Computed values

crystal & system & theory & remark & nickel 2p3/2 core-electron binding energy shift (ΔCEBE) from the same level in the substrate [eV] \\
\hline
clean (010) face of orthorhombic NiSi (Pnma, shortest axis b) & surface Ni atom (bonded to 4 Si, and to O of the adsorbate; 0.2 Å above the adsorbate-free surface's top heavy atom) beside intact adsorbed Ti(OiPr)4, θ = 0.44 nm⁻² & PBEsol ΔSCF on r2SCAN+rVV10 geometries & its lab check passed, but had no case like this; the thin slab distorts; the surface is metastable, as it has a lower form; partly dissociated, with a bond stretched by over 18% & -0.70 \\